Computed values

formula; space group; system; functional; remark; result
Ti3Pd3Ge2Si (10-10) surface; P-62m; 17.0 Å thin film; r²SCAN; -; "mean distance to the nearest neighbour 2.532 Å; distance between the film's outermost nuclei 15.54 Å; shortest distance between two atoms 2.407 Å"
Hf2Fe3Sn (10-10) surface; P63/mmc; 13.1 Å thin film; HSE06; -; magnetic moment 1.02 μB/atom
Hf2TaIr; P4/mmm; -; SevenNet-l3i5 (machine-learned potential); doubtful: it relaxed to a cell whose proportions differ from the given one's by over 8%; formation energy -0.52 eV/atom
CoGaB2O6; R-3; neutral oxygen vacancy (V_O), vs. pure elements, 40 atoms/cell; r2SCAN+rVV10; -; formation energy 5.70 eV
TaPtSe2Te2; Pm; 2D slab, 1L; PET-OMat-S (machine-learned potential); doubtful: it includes the strain energy of another functional's geometry; formation energy -0.45 eV/atom
GdMnGe2O7; Cmme; -; HSE06; -; "theoretical widest gap near the Fermi level 3.576 eV; theoretical gap between filled and empty levels 3.576 eV; largest spin moment on one atom 6.945 μB"
Li2ClBr; P-4m2; -; MGGAC; -; "theoretical widest gap near the Fermi level 6.751 eV; theoretical gap between filled and empty levels 6.751 eV"
Zn3S2Se; Cmc21; -; HSE06; -; theoretical smallest direct gap 2.852 eV
LiSbO3 (11-20) surface; R-3c; 5.2 Å thin film; MGGAC; -; ionization potential 7.71 eV
VNi3; P63/mmc; -; r²SCAN; -; "elastic constant C33 432.8 GPa; elastic constant C44 72.94 GPa; Poisson's ratio (Hill average) 0.310; longitudinal speed of sound in a polycrystal 6.604 km/s; transverse speed of sound in a polycrystal 3.463 km/s; elastic Debye temperature 520.6 K"
V2RhGa; I4/mmm; zinc replacing gallium (Zn_Ga), on 1 of 8 sublattice sites; PBEsol; -; substitution energy 0.79 eV
MoAl2 (001) surface; Cmcm; 11.0 Å thin film; SCAN+rVV10; doubtful: it includes the strain energy of another functional's geometry; surface energy 2.60 J/m2
Ag2Cu7 (11-20) surface; P-31m; 6.8 Å thin film; BEEF-vdW; -; work function 4.63 eV
Pd2GeSi (110) surface; P4mm; 14.5 Å thin film; PBEsol; -; density of states within about 0.2 eV of the Fermi level 0.237 states/eV per atom
L21 Co2FeSi; -; germanium replacing iron (Ge_Fe), on 1 of 8 sublattice sites; r²SCAN; -; "density of states within about 0.4 eV of the Fermi level 0.322 states/eV per atom; spin polarisation near the Fermi level -13.24 %; net spin moment of the cell 43.94 μB; largest spin moment on one atom 3.141 μB"
Hf2Zr2TiSe10; P3m1; neutral hafnium vacancy (V_Hf) (site 2 of 2), 45-atom host supercell; r2SCAN+D3(BJ); -; "mean outward shift of the defect site's first shell of neighbours -0.091 Å; largest shift of a host atom 0.135 Å"